Compound & Symmetry & Case & Method & Result \\
\hline
tetragonal As$_{4}$Pt$_{4}$Zr$_{3}$ & I$\bar{4}$2m & - & DFT (PBEsol) & Debye temperature from elastic constants 252.4 K \\
cubic Ir$_{7}$Sn & Fm$\bar{3}$m & +2.4% [110] uniaxial strain, lateral dimensions fixed & DFT (PBEsol) & DOS near E$_{F}$ (about ±0.2 eV) 0.841 states/eV per atom; strain energy E$_{s}$ 14.46 meV per atom; σ (uniaxial, tension positive) 12.71 GPa \\